m-phase ZrO₂ (P21/c) containing aluminum at 6.25% and tantalum at 6.25% of all cations, epitaxially strained to the (001) plane of the polar phase at 0% biaxial strain, in its own lowest-energy orientation, single Zr₂₈Al₂Ta₂O₆₄ SQS / r²SCAN+rVV10 (remark: not checked against measurements) / mean static permittivity (at fixed strain) 20.5 / static permittivity normal to the film (at fixed strain, with its long axis along the film's normal and its twofold axis in the film's plane) 16.9 / mean optical permittivity 4.89 / lowest principal static permittivity (at fixed strain) 16.7 / middle principal static permittivity (at fixed strain) 22.3 / highest principal static permittivity (at fixed strain) 22.4
a-InGaZnO₄ (cooling rate 270 K/ps), O atom (bonded to 3 Ga at 1.86 to 1.93 Å), undefected host, quenched structure no. 5 / HSE06 on r²SCAN geometries (remark: such values missed their lab check; a learned potential made the glass) / quadrupole coupling C_Q of ¹⁷O 6.53 MHz